Simulation summary

[non-SCC DFTB (tight binding)] high tridymite (silicon dioxide), sheared by +1.2% between the [1-100] and [0001] axes: energy relative to the unstrained cell = 0.346 meV/atom, shear stress = 0.570 GPa
[GFN1-xTB (tight binding)] SnSi4 (space group I-4m2), +2% biaxial strain in the (001) plane: energy relative to the unstrained cell = 6.138 meV/atom, mean in-plane stress, positive in tension = 2.053 GPa
[DFT-r2SCAN] V₃Ru₂ (space group P4/mmm), (110) in-plane biaxial strain of -2% (remark: doubtful): energy relative to the unstrained cell = 14.85 meV/atom
[SOGGA] LaAg₃Sb₂ (space group P-3m1), sheared by +1.12% between the [1-100] and [11-20] axes: energy relative to the unstrained cell = 0.370 meV/atom, shear stress = 0.491 GPa
[EAM (force field)] TiCu₅ (space group F-43m), +0.5% [110] uniaxial strain: energy relative to the unstrained cell = 0.141 meV/atom, uniaxial stress, positive in tension = 0.636 GPa
[GFN1-xTB (tight binding)] ordered Ge₀.₈₇₅Si₀.₁₂₅ (space group Cm), +1.5% [100] uniaxial strain: energy relative to the unstrained cell = 1.660 meV/atom, uniaxial stress, positive in tension = 1.453 GPa
[DFT-PBEsol] MnFe₄Al₃ (space group P4/mmm), -1% [001] uniaxial strain (remark: doubtful): energy relative to the unstrained cell = 0.747 meV/atom
[MACE-MPA-0 (machine-learned potential)] MgCd₂HgS₄ (space group I-42m), under uniaxial strain of +1.6% in the [100] direction, other dimensions fixed: energy relative to the unstrained cell = 1.217 meV/atom, uniaxial stress, positive in tension = 0.948 GPa